Computed values

| Compound | Symmetry | Method | Result |
|---|---|---|---|
| Ti4CrC5 | R-3m | r²SCAN | single-crystal elastic constant C11 497 GPa; single-crystal elastic constant C12 146 GPa; single-crystal elastic constant C13 143 GPa; single-crystal elastic constant C33 502 GPa; single-crystal elastic constant C44 189 GPa; single-crystal elastic constant C14 3.2 GPa |
| CsRbInCl3 | C2/m | HSE06 | theoretical smallest direct gap 2.55 eV; theoretical SOC-corrected band gap 2.04 eV |
| Th4Pt3Au | Imm2 | r²SCAN | DOS at EF with SOC 0.63 per eV per atom |
| PuV4N4 | I4/m | r²SCAN | Pu-projected spin moment magnitude from a calculation with spin-orbit coupling 4.03 Bohr magnetons |